With DFT-PBEsol, we obtain for Hf4Ta3 in I4/mmm, tetragonal a lowest optical phonon at the zone centre (negative if imaginary) of 48.26 cm⁻¹.
With DFT-HSE06, we obtain for NbVMo4 in P21/m a volume of 15 Å³/atom.
With DFT-r2SCAN, we obtain for LaNi2N4 in I41/a a volume of 12 Å³/atom.
With DFT (LDA), we obtain for Al6MoW2 in C222, orthorhombic a reflectance at 589 nm of 45.16 %, a refractive index at 589 nm of 2.126, an extinction coefficient at 589 nm of 2.395, a refractive index at 193 nm of 1.992 and an extinction coefficient at 193 nm of 3.182.
With DFT-PBEsol, we obtain for CaPbSn2Te4 in Cmmm a volume of 32 Å³/atom.
With r2SCAN+rVV10, we obtain for NbPtTaTe6 in Cm, monoclinic (-1.5% (001) biaxial strain) a volume of 27 Å³/atom.
Calculations on Mo5N3W in P3m1, trigonal (+1% (0001) biaxial strain) with DFT-PBEsol yield a volume of 12 Å³/atom.
Calculations on MnPtSi2 in P2_1, monoclinic with DFT-PBEsol yield a volume of 13 Å³/atom.